DFT results

With an optimally tuned hybrid (PBE-based, with a spin-orbit correction), we obtain for Y$_2$ZrO$_5$ (Cmc2$_1$) a calculated E$_g$^dir − E$_g$ (optimally tuned hybrid) of 0.00 eV.
Calculations on NaTmMo$_2$O$_8$ (P4/nnc) with an optimally tuned hybrid (PBE-based) (remark: 4f levels left out) yield a calculated E$_g$^dir − E$_g$ (optimally tuned hybrid) of 0.00 eV, a tuned short-range Hartree–Fock exchange fraction of 21.9 % and a spread of the Wannier function used for tuning of 1.08 Å².
With an optimally tuned hybrid (PBE-based, with a spin-orbit correction), we obtain for AgCuAl$_2$Te$_4$ (I$\bar{4}$) a calculated E$_g$^dir − E$_g$ (optimally tuned hybrid) of 0.00 eV.
With an optimally tuned hybrid (PBE-based, with a spin-orbit correction), we obtain for CsNa$_2$PS$_4$ (I$\bar{4}$2m) a calculated E$_g$^dir − E$_g$ (optimally tuned hybrid) of 0.00 eV.